Calculated properties

Calculations on tetragonal Ir<sub>5</sub>B<sub>2</sub>P (I4/mcm) with DFT (r2SCAN) yield an energy of formation of 0.0 eV per atom.

With DFT (r2SCAN), we obtain for cubic NiCuZn<sub>2</sub> (Fm-3m) an energy of formation of -0.2 eV per atom.

Calculations on Rb8Sr8BiV7O32 (P1) with DFT (r2SCAN) yield an energy of formation of -2.7 eV per atom.

Calculations on monoclinic Ni<sub>3</sub>IrGe<sub>4</sub> (P2<sub>1</sub>/m) with DFT (r2SCAN) yield an energy of formation of -0.3 eV per atom.

With DFT (r2SCAN), we obtain for HfPd4PtPb2 (I4/mmm) an energy of formation of -0.6 eV per atom.

With DFT (r2SCAN), we obtain for orthorhombic CaDyScO<sub>4</sub> (Pnma) an energy of formation of -3.7 eV per atom.

Calculations on triclinic Sc<sub>3</sub>Ge<sub>6</sub>SbTe<sub>12</sub> (P-1) with r2SCAN+rVV10 yield an energy of formation of -0.5 eV per atom.

With r2SCANh, we obtain for LiNbO3-type ZnSnO<sub>3</sub> an energy of formation of -1.8 eV per atom.

With DFT (r2SCAN), we obtain for monoclinic Li<sub>4</sub>CdGe<sub>2</sub>TeSe<sub>6</sub> (Cc) an energy of formation of -0.9 eV per atom.

Calculations on Sr6Zr3O10S2 (P21/c) with DFT (r2SCAN) yield an energy of formation of -3.3 eV per atom.

With DFT (r2SCAN), we obtain for tetragonal PtAg (P4/mmm) an energy of formation of 0.0 eV per atom.

With DFT (r2SCAN), we obtain for orthorhombic LiAl<sub>2</sub>PN<sub>4</sub> (Pmn2<sub>1</sub>) an energy of formation of -1.3 eV per atom.